First-principles data

According to MACE-MPA-0 (machine-learned potential), Sr2MgReS6 in Fm-3m (initially in the Fm-3m phase) has an average volume per atom of 22.4 Å3/atom.
At the PBEsol level, In2GaP3 in P3m1 shows an average volume per atom of 23.6 Å3/atom.
At the GFN1-xTB (tight binding) level, SiC in P6_3/mmc shows a ΔE relative to P63mc of 853.9 meV per atom.
According to LAK, NbSi2C3 in I-4m2 has an average DOS within approximately ±0.2 eV of the Fermi level of 0.458 states/eV per atom.
According to PBE, Hf2RuNi in P4/mmm (+1% biaxial strain parallel to (001)) has a computed band-gap energy of 0.00 eV.
At the EAM (force field) level, NiCuAl2 in R3m (remark: doubtful: it relaxed to a cell whose proportions differ from the given one's by over 8%; without LO-TO splitting) shows a highest Γ-point phonon frequency of 299 cm-1.
At the PBE+U level, La2TiMnO7 in Cmc2_1 shows a net magnetic moment μ of 0.27 μ_B/atom.
According to MACE-MPA-0 (machine-learned potential), Pb3CdSn2S6 in Cmmm (+1.5% biaxial strain in the (100) plane) has a total energy per atom referenced to zero strain of 3.937 meV per atom and a mean biaxial stress (tension positive) of 1.566 GPa.